First-principles data

BaPd₂SbBi [Pmm2]; PBEsol (remark: doubtful: it includes the strain energy of another functional's geometry); ΔHf: -0.72 eV/atom
wurtzite CdSe [P6₃mc], (101̄0) surface plane, thickness t = 14.9 Å; PBEsol; average nearest-neighbor distance: 2.593 Å; vertical distance between the film's topmost and bottommost nuclei: 12.89 Å; minimum nearest-neighbour distance: 2.516 Å
CuPt-ordered InGaAs₂, (112̄0) surface plane, thickness t = 6.2 Å; PW91; EA: 4.66 eV
NaAlGe [P4/nmm], (100) surface, 8.3 Å film; PET-OMAD-S (machine-learned potential); γ_surf: 0.64 J/m²
Ta₄W₂CN₅ [Pm]; PBEsol; near-Fermi-level density of states (DOS, window half-width ≈ 0.4 eV): 0.263 states/eV per atom
InAlO₃ [R3m], (112̄0) surface plane, thickness t = 9.7 Å; WC; E_vac − E_VBM: 5.73 eV
LaB₆ [Pm3̄m], aluminum substituting for boron, substitution level 1/24; PBEsol; energy of substitution: 3.76 eV
Al₄InAs₃Sb₂ [Cm]; PBEsol+D3(BJ); volume per atom: 26.0 Å³ per atom
ScNbC₂ [R3̄m], neutral carbon vacancy, -0.5% biaxial strain in the (0001) plane (cubic {111}), 28-atom supercell; r²SCAN; near-Fermi-level density of states (DOS, window half-width ≈ 0.4 eV): 0.206 states/eV per atom
BiSbSe₂Te, chlorine substituting for tellurium in a sheet, substitution level 1/7; r²SCAN; lattice parameter a: 4.208 Å; height difference Δz between the highest and lowest atoms: 7.595 Å; ⟨d⟩ from the doped site to its 6 NNs: 3.324 Å; areal strain based on area per atom: 0.973 %
SbNbS4 [P3m1], Zr substituting for Nb, 1 in 4; LDA; near-Fermi-level density of states (DOS, window half-width ≈ 0.4 eV): 0.520 states/eV per atom
Hf7ZrCN7 [P1], neutral N vacancy (site 6 of 7), 32-atom cell; PBEsol; mean outward displacement of first-shell atoms from the defect site: 0.039 Å; displacement d_max of the most displaced host atom: 0.077 Å
FeCoNi₂ [Pmmm]; PBEsol; ΔHf: -0.03 eV/atom
AgLiCl₂ [R3̄m], (101̄0) surface plane, thickness t = 8.6 Å; PBEsol; calculated direct gap Eg,dir: 1.858 eV
In₂AlBAs₄ [Pmm2]; HSE06; calculated band gap: 0.89 eV
Mn₃Ir [P6₃/mmc], (0001) surface plane, thickness t = 5.9 Å; r²SCAN (remark: doubtful); WF: 5.05 eV
Sc₄SeTe₅, two-dimensional structure; MACE-MPA-0 (machine-learned potential); ΔHf: -1.15 eV/atom
AlNbN2Br2 [Pm]; PBE+D3(BJ); Voigt–Reuss–Hill shear modulus: 23.14 GPa; Hill-averaged Young's modulus: 61.03 GPa; ν_VRH: 0.319
In₄AlSb₅ [Cm], silicon substituting for indium (site 1 of 4), substitution level 1/12; r2SCAN+rVV10 (remark: doubtful: it includes the strain energy of another functional's geometry); energy of substitution: 1.43 eV
FeCu₅PtNi [Amm2]; r²SCAN; near-Fermi-level density of states (DOS, window half-width ≈ 0.4 eV): 0.536 states/eV per atom; spin polarisation in the vicinity of the Fermi level: -47.73 %; largest on-site spin moment: 3.228 μ_B; energy of mixing ΔE_mix (reference states: Fe₆PtNi and Cu₆PtNi, both in space group P6̄m2): 20.98 meV/atom
Hg₈Se₃STe₄ [P3m1]; LDA; energy of mixing ΔE_mix (reference states: Hg₂SeTe and Hg₂STe, both in space group P3m1): -0.382 meV/atom
Al₂PAs [P4̄m2], zinc substituting for aluminum (next to 4 P), substitution level 1/16; r²SCAN; energy of substitution: 1.67 eV
TiSi3C4 [P3m1]; PBE (remark: without LO-TO splitting); highest phonon wavenumber at q = 0 (without LO–TO splitting): 841 1/cm
KSn₂AsBr₂ [P6̄m2], neutral arsenic on the bromine site, 24-atom supercell; HSE06; calculated width of the largest electronic gap close to EF: 0.240 eV